Computed values

| Formula | Space group | System | Method | Remark | Result |
|---|---|---|---|---|---|
| diamond-cubic Ge | Fd-3m | B on Ge's site next to interstitial F, at the measured lattice, charge 0, Cs symmetry, local vibrational mode: the 4th highest of 4 | r²SCAN | - | mode kinetic energy fraction on the defect F 0.61; mode kinetic energy fraction on the defect B 0.25; kinetic energy distribution (KED) fraction for one germanium atom 1.98 Å from the defect's fluorine 0.05; kinetic energy fraction of the mode localized on the larger contributor of the 2 Ge neighbors at 2.13 Å from the defect B 0.03; lesser of the fractional contributions to the mode kinetic energy from the 2 Ge neighbours 2.13 Å away from the B of the defect 0.03; vibration angle of the defect's F atom from a ⟨111⟩ direction 4 deg |
| aqueous Si-N bond cleavage of SiF₂-NH within the ring cluster SiF₂NH(SiH₂NH)₃ (silicon nitride model) by F⁻ | - | 3 additional explicit H₂O, etchant at 1 mol L⁻¹, associative reaction path | ωB97M-V/C-PCM//B3LYP-D4 | this method missed its lab check | free energy of the pre-reaction complex with respect to the isolated reactants at 25 °C 30.8 kJ/mol; ΔG‡(TS1) vs. separated reactants (Si–O formation + H transfer, 25 °C) 46.7 kJ/mol; Gibbs free energy of the first intermediate (adduct) relative to the separated reactants at 25 °C 29.6 kJ/mol; relative Gibbs energy of TS2 (hydrogen transfer, 25 °C, separated reactants as zero) 33.8 kJ/mol; G_rel of intermediate 2 (adduct, 25 °C, reference: reactants at infinite separation) 18.4 kJ/mol; Gibbs energy of the third reaction intermediate (adduct) minus the summed Gibbs energies of the individual reactants at 25 °C 18.4 kJ/mol |